First-principles data

We ran r2SCAN+rVV10 on AsLa₈P₃Se₄ (space group R3̄m, no. 166) and found that its volume-normalised absorption cross-section of a small spherical particle in water over 400–700 nm is 8.4 μm²/μm³ and its volume-normalised absorption cross-section of a small spherical particle in water over 700–1350 nm is 23 μm²/μm³.
We ran r2SCAN meta-GGA on Sc6Mg2ON (space group Fm-3m) and found that its volume-normalised absorption cross-section of a small spherical particle in water over 400–700 nm is 17 μm²/μm³ and its volume-normalised absorption cross-section of a small spherical particle in water over 700–1350 nm is 5.9 μm²/μm³.